Simulation summary

Boltzmann equation in the hybrid HSE06 predicts that BeP2 (space group C2/c, #15) has a proportion of lattice thermal conductivity due to interband phonon tunnelling at room temperature (Boltzmann transport, HSE06) of 0.30 %, a κph anisotropy ratio (max/min, 300 K, HSE06-BTE) of 1.19, a lowest directional lattice thermal conductivity at room temperature from the Boltzmann transport equation with HSE06 of 84.52 W/(m K), a mean relative phonon linewidth at room temperature (BTE, HSE06) of 0.20 % and a Tr(κph)/3 at room temperature at the HSE06 level of 94.1 W/(m K). Boltzmann equation in the hybrid HSE06 gives ZnAs2 (space group P21/c, #14) a proportion of lattice thermal conductivity due to interband phonon tunnelling at room temperature (Boltzmann transport, HSE06) of 1.79 %, a κph anisotropy ratio (max/min, 300 K, HSE06-BTE) of 1.28, a lowest directional lattice thermal conductivity at room temperature from the Boltzmann transport equation with HSE06 of 9.34 W/(m K), a mean relative phonon linewidth at room temperature (BTE, HSE06) of 1.06 % and a Tr(κph)/3 at room temperature at the HSE06 level of 10.3 W/(m K). Boltzmann equation in the hybrid HSE06 predicts that NaLaW2O8 (space group I-4, #82) has a proportion of lattice thermal conductivity due to interband phonon tunnelling at room temperature (Boltzmann transport, HSE06) of 19.80 %, a κph anisotropy ratio (max/min, 300 K, HSE06-BTE) of 1.21, a lowest directional lattice thermal conductivity at room temperature from the Boltzmann transport equation with HSE06 of 1.39 W/(m K), a mean relative phonon linewidth at room temperature (BTE, HSE06) of 3.84 % and a Tr(κph)/3 at room temperature at the HSE06 level of 1.59 W/(m K). Boltzmann equation in the hybrid HSE06 predicts that CuZn2GaS4 (space group I-42m) has a proportion of lattice thermal conductivity due to interband phonon tunnelling at room temperature (Boltzmann transport, HSE06) of 1.35 %, a κph anisotropy ratio (max/min, 300 K, HSE06-BTE) of 1.08, a lowest directional lattice thermal conductivity at room temperature from the Boltzmann transport equation with HSE06 of 14.40 W/(m K), a mean relative phonon linewidth at room temperature (BTE, HSE06) of 2.61 % and a Tr(κph)/3 at room temperature at the HSE06 level of 14.8 W/(m K). Boltzmann equation in the hybrid HSE06 predicts that CoSb2-type IrN2 has a proportion of lattice thermal conductivity due to interband phonon tunnelling at room temperature (Boltzmann transport, HSE06) of 0.05 %, a κph anisotropy ratio (max/min, 300 K, HSE06-BTE) of 1.22, a lowest directional lattice thermal conductivity at room temperature from the Boltzmann transport equation with HSE06 of 163.54 W/(m K), a mean relative phonon linewidth at room temperature (BTE, HSE06) of 0.19 % and a Tr(κph)/3 at room temperature at the HSE06 level of 180.6 W/(m K). Boltzmann equation in the hybrid HSE06 predicts that CuZn2InSe4 (space group I-42m) has a proportion of lattice thermal conductivity due to interband phonon tunnelling at room temperature (Boltzmann transport, HSE06) of 1.90 %, a κph anisotropy ratio (max/min, 300 K, HSE06-BTE) of 1.04, a lowest directional lattice thermal conductivity at room temperature from the Boltzmann transport equation with HSE06 of 7.75 W/(m K), a mean relative phonon linewidth at room temperature (BTE, HSE06) of 1.71 % and a Tr(κph)/3 at room temperature at the HSE06 level of 7.85 W/(m K). Boltzmann equation in the hybrid HSE06 predicts that NaP4N7 (space group C2/c) has a proportion of lattice thermal conductivity due to interband phonon tunnelling at room temperature (Boltzmann transport, HSE06) of 2.90 %, a κph anisotropy ratio (max/min, 300 K, HSE06-BTE) of 2.64, a lowest directional lattice thermal conductivity at room temperature from the Boltzmann transport equation with HSE06 of 10.89 W/(m K), a mean relative phonon linewidth at room temperature (BTE, HSE06) of 0.89 % and a Tr(κph)/3 at room temperature at the HSE06 level of 18.7 W/(m K). Boltzmann equation in the hybrid HSE06 predicts that Cu2MgSiS4 (space group I-42m, #121) has a proportion of lattice thermal conductivity due to interband phonon tunnelling at room temperature (Boltzmann transport, HSE06) of 3.29 %, a κph anisotropy ratio (max/min, 300 K, HSE06-BTE) of 1.23, a lowest directional lattice thermal conductivity at room temperature from the Boltzmann transport equation with HSE06 of 4.65 W/(m K), a mean relative phonon linewidth at room temperature (BTE, HSE06) of 2.89 % and a Tr(κph)/3 at room temperature at the HSE06 level of 5.35 W/(m K). Boltzmann equation in the hybrid HSE06 predicts that BaCa2Y6O12 (space group P-6, #174) has a proportion of lattice thermal conductivity due to interband phonon tunnelling at room temperature (Boltzmann transport, HSE06) of 20.00 %, a κph anisotropy ratio (max/min, 300 K, HSE06-BTE) of 2.48, a lowest directional lattice thermal conductivity at room temperature from the Boltzmann transport equation with HSE06 of 2.02 W/(m K), a mean relative phonon linewidth at room temperature (BTE, HSE06) of 3.66 % and a Tr(κph)/3 at room temperature at the HSE06 level of 3.02 W/(m K). Boltzmann equation in the hybrid HSE06 gives Eu2SiO4 (space group P21/c) a proportion of lattice thermal conductivity due to interband phonon tunnelling at room temperature (Boltzmann transport, HSE06) of 23.43 % and a HSE06 average phonon linewidth-to-frequency ratio at room temperature of 4.1 %. Boltzmann equation in the hybrid HSE06 predicts that orthorhombic LaScO3 has a proportion of lattice thermal conductivity due to interband phonon tunnelling at room temperature (Boltzmann transport, HSE06) of 8.68 %, a κph anisotropy ratio (max/min, 300 K, HSE06-BTE) of 1.18, a lowest principal lattice thermal conductivity κ_lat at room temperature with the HSE06 hybrid functional of 4.57 W/(m K), a mean relative phonon linewidth at room temperature (BTE, HSE06) of 2.71 % and a HSE06-BTE ⟨κl⟩ at room temperature of 5.02 W/(m K). Boltzmann equation in the hybrid HSE06 predicts that scheelite-type SrMoO4 has a proportion of lattice thermal conductivity due to interband phonon tunnelling at room temperature (Boltzmann transport, HSE06) of 9.40 %, a κph anisotropy ratio (max/min, 300 K, HSE06-BTE) of 1.15, a lowest directional lattice thermal conductivity at room temperature from the Boltzmann transport equation with HSE06 of 2.76 W/(m K), a mean relative phonon linewidth at room temperature (BTE, HSE06) of 2.26 % and a Tr(κph)/3 at room temperature at the HSE06 level of 3.04 W/(m K). When it is measured, the thermal conductivity is 4 W/(m K) (tetragonal, single crystal, along a, 300 K).